| Compound | Space group | Functional | Remark | Formation enthalpy [eV per atom] |
|---|---|---|---|---|
| Ga5AlP4As2 | P3m1, #156 | r2SCAN+D3(BJ) | doubtful: it includes the strain energy of another functional's geometry | -0.33 |